Simulation summary

crystal  space group  case  theory  V/N [A^3/atom]
Ba2SeH2  P-3m1  at 4 GPa  MACE-MPA-0 (machine-learned potential)  25.0
tetragonal Sn₂ZrHf₃  P-4m2  -1.5% biaxial strain in the (001) plane  DFT (PBEsol)  21.4